The reaction C4H7O2* → C4H7O* + O* at a full inhibitor layer of butanoic acid (bound by nPrCOOH → C4H7O2* + ½ H2; 6.1 per nm²) on bare Cu(111) slab (1.48 nm² periodic slab model) was studied in rev-vdW-DF2//r2SCAN+rVV10 (remark: r2SCAN+rVV10 missed its lab check on layers' densities and losses; the products may lie far above their lowest places), where its reaction energy (to the adsorbed products) equals 1.84 eV.

Within transition-state theory on rev-vdW-DF2//r2SCAN+rVV10, the reaction O-H* + CoCp(CO)2 → O-Co(CO)2* + CpH (CoCp(CO)2 = dicarbonyl(cyclopentadienyl)cobalt) at a full inhibitor layer of bis(dimethylamino)dimethylsilane (bound by SiMe2(NMe2)2 + H* → SiC4H12N* + C2H7N; 2.1 per nm²) on a-SiO2 (4.1 OH/nm²) (in-plane cell area 1.45 nm², pressure of the gas 10 Pa) (remark: not checked against measurements; one patch of a glass that a learned potential made; the slab has a lower form; with estimated vibrations) is found to have a log10 of the rate constant of the reaction from the adsorbed state in s⁻¹ (250 °C) of -8.6.

Within transition-state theory on optB88-vdW//r2SCAN+rVV10, the reaction Mo(NtBu)2(NMe2)2 → Mo(NtBu)2(NMe2)* + NMe2* (Mo(NtBu)2(NMe2)2 = bis(tert-butylimido)bis(dimethylamido)molybdenum) at a full inhibitor layer of butanethiol (bound by BuSH → C4H9S* + ½ H2; 6.1 per nm²), less one molecule per cell, on bare W(110) slab (in-plane cell area 1.48 nm², pressure of the gas 10 Pa) (remark: not checked against measurements; a surface atom is drawn up, over an unknown barrier; from a constrained structure, not a true saddle; the reference layer relaxed to a lower form; with estimated vibrations) is found to have a Arrhenius activation energy of the reaction from the adsorbed state (250 °C) of 6.40 eV, a log10 of the rate constant of the reaction from the adsorbed state in s⁻¹ (250 °C) of -52.4 and a log10 of the reaction probability per collision (250 °C) of -63.1.

Bis(ethylcyclopentadienyl)ruthenium adsorbed on a full inhibitor layer of phenylphosphonic acid (bound by PhPO3H2 → PC6H6O3* + ½ H2; 4.5 per nm²), less one molecule per cell, on clean (100) surface of TiN (1.78 nm² periodic slab model) was studied in transition-state theory on r2SCAN+rVV10 (remark: not checked against measurements; with estimated vibrations), where its Arrhenius activation energy of molecular desorption (250 °C) equals 0.60 eV, its log10 of the prefactor of molecular desorption in s⁻¹ (250 °C) equals 18.2, its log10 of the rate constant of molecular desorption in s⁻¹ (150 °C) equals 11.1 and its log10 of the rate constant of molecular desorption in s⁻¹ (250 °C) equals 12.5.

Within transition-state theory on HSE06-D3(BJ)//r2SCAN+rVV10, the reaction O-H* + HfCpCl3 → O-HfCl3* + CpH (HfCpCl3 = trichloro(cyclopentadienyl)hafnium) at a full inhibitor layer of (dimethylamino)trimethylsilane (bound by SiMe3(NMe2) + H* → SiC3H9* + C2H7N; 2.5 per nm²) on a-HfO2 (6.7 OH/nm²) (in-plane cell area 1.19 nm², pressure of the gas 10 Pa) (remark: not checked against measurements; one patch of a glass that a learned potential made; with estimated vibrations) is found to have a log10 of the net rate per site in s⁻¹, ignoring competing reactions (150 °C) of -13.1, a log10 of the net rate per site in s⁻¹, ignoring competing reactions (250 °C) of -11.2 and a log10 of the net rate per site in s⁻¹, ignoring competing reactions (350 °C) of -9.9.

Within rev-vdW-DF2//r2SCAN+rVV10, the reaction C2H5S2* → C2H4 + HS* + S* at a full inhibitor layer of 1,2-ethanedithiol (bound by ethanedithiol → C2H5S2* + ½ H2; 3.2 per nm²) on bare Ru(0001) slab (1.57 nm² periodic slab model) (remark: r2SCAN+rVV10 missed its lab check on layers' densities and losses) is found to have an activation barrier of 0.16 eV.

The reaction RuCp2 → Ru(C5H5)* + C5H5* (RuCp2 = bis(cyclopentadienyl)ruthenium) on amorphous Al2O3 surface with 7.2 F atoms per nm² (in-plane cell area 1.11 nm², pressure of the gas 10 Pa) was studied in transition-state theory on optB88-vdW//r2SCAN+rVV10 (remark: r2SCAN+rVV10 missed its lab check on sticking probabilities; a lower path may exist; a structure isn't fully relaxed; one patch of a glass that a learned potential made; the slab has a lower form), where its Arrhenius activation energy of the reaction from the adsorbed state (250 °C) equals 3.03 eV, its log10 of the rate constant of the reaction from the adsorbed state in s⁻¹ (250 °C) equals -16.9, its log10 of the reverse rate constant in s⁻¹ (250 °C) equals 9.0 and its log10 of the forward rate per site in s⁻¹, ignoring the reverse reaction (250 °C) equals -20.1.

RuO4 adsorbed on GaN(0001), with OH on three in four of the top Ga atoms and H2O on the rest (1.05 nm² cell, gas at 10 Pa) was studied in transition-state theory on HSE06-D3(BJ)//r2SCAN+rVV10 (remark: not checked against measurements; the polar slab has an unscreened field; the slab has a lower form), where its log10 of the equilibrium fractional coverage by the intact molecule, ignoring reactions (250 °C) equals -7.9.